Computed values

Compound  Symmetry  Method  Result  experiment
TlNa<sub>2</sub>Cl<sub>5</sub>  Cmcm, #63  HSE06 hybrid DFT  theoretical least direct gap 2.71 eV; theoretical band gap with spin-orbit coupling 2.65 eV; theoretical least direct gap with spin-orbit coupling 2.71 eV  -
BaCaMgSb2  Cmc21  r²SCAN+rVV10  theoretical least direct gap 0.85 eV; theoretical band gap with spin-orbit coupling 0.48 eV  -
C<sub>17</sub>H<sub>16</sub>O  P2<sub>1</sub>, #4  HSE06 hybrid DFT  theoretical least direct gap 4.16 eV; theoretical band gap with spin-orbit coupling 4.14 eV  -
C<sub>19</sub>H<sub>19</sub>NO  Cc, #9  HSE06 hybrid DFT  theoretical least direct gap 4.43 eV; theoretical band gap with spin-orbit coupling 4.43 eV  -
HgCuSBr  Pbam, #55  HSE06 hybrid DFT  theoretical least direct gap 1.64 eV; theoretical band gap with spin-orbit coupling 1.61 eV; theoretical least direct gap with spin-orbit coupling 1.65 eV  -
Ga<sub>2</sub>BaGe<sub>2</sub>O<sub>8</sub>  C2/c, #15  HSE06 hybrid DFT  theoretical least direct gap 5.34 eV; theoretical band gap with spin-orbit coupling 5.33 eV  -
V<sub>2</sub>O<sub>3</sub>F  Imma, #74  HSE06 hybrid DFT  theoretical least direct gap 1.91 eV  -
trirutile Ta<sub>2</sub>ZnO<sub>6</sub>  -  HSE06 hybrid DFT  theoretical least direct gap 4.51 eV; theoretical band gap with spin-orbit coupling 4.52 eV; theoretical least direct gap with spin-orbit coupling 4.52 eV  Ta2ZnO6 (Pbcn): band gap = 4.36 eV